Simulation summary

According to HSE06 on r2SCAN geometries, an In atom (bonded to 5 O and 1 H; to 5 O without the defect; 1.80 Å from the defect) at interstitial H (charge -1; as H on metal; nearest metals Zn at 1.7 Å, In at 1.8 Å, Zn at 2.9 Å, Ga at 3.2 Å and In at 3.4 Å) in amorphous InGaZnO4 (cooled at 270 K/ps) (remark: such values missed their lab check, which had only other elements; a learned potential made the glass; usually not the lowest form at this charge; includes a lasting rearrangement of the glass; the sign means little, as η is near 1) has a ¹¹⁵In quadrupolar coupling constant C_Q of 300 MHz.